HSE gives YNi2 (space group Fd-3m) (remark: without LO-TO splitting) a highest-frequency Γ mode without LO–TO splitting of 258 cm^-1.

GGA-PBEsol gives MgHf2Ni4Al (space group P-3m1, #164) a formation energy per atom of -0.48 eV atom⁻¹.